Calculated properties

- boron nitride in F-43m, O–C complex (O<sub>N</sub>–C<sub>B</sub>), charge state 0, C_3v symmetry: PBEsol at r²SCAN's lattice C–N separation averaged over 3 neighbours of the defect's carbon atom (96-site supercell, single-k-point sampling) 1.461 angstrom, O–B separation averaged over 3 neighbours of the defect's oxygen atom (96-site supercell, single-k-point sampling) 1.525 angstrom